| Formula | Symmetry | Case | Theory | Remark | Formation energy [eV/atom] |
|---|---|---|---|---|---|
| monoclinic Bi2Pd | - | relaxed from P-1 | GGA-PBE | doubtful: it includes the strain energy of another functional's geometry | -0.21 |
| FeNi | R-3m, no. 166 | - | AM05 | - | 0.01 |
| Fe4Co5Pt | Cmmm, no. 65 | - | DFT-LDA | doubtful: it includes the strain energy of another functional's geometry | 0.12 |
| Pt2Zn3 | P6_3/mmc, no. 194 | - | GGA-PBEsol | - | -0.23 |
| HfV4Bi9 | P4/n, no. 85 | - | GGA-PBE | - | 0.23 |
| SnSi2N4 | P2_1/m, no. 11 | - | PET-OMAD-S (machine-learned potential) | - | -0.70 |
| La2Ag3Au3Al4 | Amm2 | - | vdW-DF-C09 | - | -0.52 |
| Zn4SSe2Te | Pm, no. 6 | - | GGA-PBEsol | - | -0.61 |
| Pb3STe2 | I4/mmm, no. 139 | - | r²SCAN | - | -0.52 |
| Ga3AlN4 | Cm, no. 8 | Cm configuration, 42% heteroatomic pairs | revPBE | doubtful: it includes the strain energy of another functional's geometry | -0.72 |
| Bi2RuAlO6 | R-3, no. 148 | - | RPBE | doubtful: it includes the strain energy of another functional's geometry | -1.24 |
| MgZn3S2Se2 | P3m1, no. 156 | - | PBE+D3(BJ) | doubtful: it includes the strain energy of another functional's geometry | -0.91 |
| Cu2PbSnTe5 | P3m1, no. 156 | - | rev-vdW-DF2 | - | -0.08 |
| SrHfCO | P3m1, no. 156 | - | GGA-PBEsol | - | -1.48 |
| NbPt2S6 | C2/m, no. 12 | - | vdW-DF-cx | - | -0.77 |
| Li2WO3 | C2/c | - | GGA-PBE | - | -1.96 |
| Sn4SSe3 | P4/mmm, no. 123 | - | DFT-LDA | doubtful: it includes the strain energy of another functional's geometry | -0.40 |
| Hf2Zr2N3 | R3m, no. 160 | - | GGA-PBE | - | -1.51 |
| LaCo3Si2 | P6/mmm | - | GGA-PBEsol | - | -0.67 |
| Hf5TiC2N4 | P-3m1, no. 164 | - | PW91 | doubtful: it includes the strain energy of another functional's geometry | -1.51 |
| LaCu2Ge2 | I4/mmm, no. 139 | - | SCAN | doubtful: it includes the strain energy of another functional's geometry | -0.65 |
| HgZnC2O6 | R-3, no. 148 | - | GGA-PBE | - | -1.19 |
| Pb3Ge7 | R3m, no. 160 | - | GGA-PBEsol | - | 0.23 |
| Ni4AgCuSn2 | R-3m, no. 166 | - | DFT-LDA | doubtful: it includes the strain energy of another functional's geometry | -0.01 |